Simulation summary

We ran DFT-r2SCAN on the Fe-Rh-Zn compound FeRh14Zn [Amm2, no. 38] and found that its volume is 13.7 Å³ per atom.
We ran DFT-r2SCAN on Y3As2Se [P-3m1] and found that its volume is 24.5 Å³ per atom.